Simulation summary

At the DFT-r2SCAN level, TiTa3Co2 (Fmm2) shows an average volume per atom of 15 Å3/atom.